We ran PBE on rock-salt ScSb (space group Fm-3m) (+2% uniaxial strain along [001]) and found that its density of states within about 0.2 eV of the Fermi level is 0.181 states/eV per atom and its mean Fermi velocity is 6.901 10⁵ m/s.

We ran PBEsol on ordered Hf0.5Zr0.5N (space group P-3m1) ([11-20] axis strained uniaxially by +0.75%) and found that its density of states within about 0.2 eV of the Fermi level is 0.275 states/eV per atom.

When Ge2Ga2Te5 (space group P-3m1) is calculated with SCAN, the density of states within about 0.2 eV of the Fermi level is 0.393 states/eV per atom.

We ran PBE on Pd and found that its density of states within about 0.2 eV of the Fermi level is 2.239 states/eV per atom, its mean Fermi velocity is 2.799 10⁵ m/s, its shear modulus (Hill average) is 46.64 GPa, its Young's modulus (Hill average) is 128.2 GPa, its elastic constant C11 is 203.3 GPa and its elastic constant C12 is 153.2 GPa. In the lab, it shows a shear modulus of 44.1 GPa (polycrystal, 293 K), a Young's modulus of 121 GPa (isotropic mean value), a C11 of 227 GPa (cubic, single crystal, 298 K, adiabatic) and a C12 of 176.1 GPa (0 K, adiabatic).

We ran r2SCAN on ordered W0.875Mo0.125 (space group P-4m2) (remark: doubtful) and found that its density of states within about 0.2 eV of the Fermi level is 0.347 states/eV per atom.

We ran r²SCAN+rVV10 on GaNbS4 (space group P-6m2) and found that its density of states within about 0.2 eV of the Fermi level is 0.982 states/eV per atom.

We ran r2SCAN on Ta2V2CN3 (space group P-6m2) (remark: doubtful) and found that its density of states within about 0.2 eV of the Fermi level is 0.506 states/eV per atom.

When Nb2W3 (space group I4/mmm) is calculated with LDA, the density of states within about 0.2 eV of the Fermi level is 0.524 states/eV per atom.

We ran PBEsol on VS2 (space group P42/mnm) and found that its density of states within about 0.2 eV of the Fermi level is 0.761 states/eV per atom.

We ran PBEsol on MoW2 (space group Fmmm) and found that its density of states within about 0.2 eV of the Fermi level is 0.491 states/eV per atom and its Drude plasma energy (mean over directions) is 7.740 eV.

When ZnSe (space group P63/mmc) is calculated with PBE, the density of states within about 0.2 eV of the Fermi level is 0.093 states/eV per atom and the energy relative to the zinc blende structure is 319.1 meV/atom.

When KLaZrNbO6 (space group F-43m) (P = 10 GPa) is calculated with SCAN, the density of states within about 0.2 eV of the Fermi level is 0.229 states/eV per atom.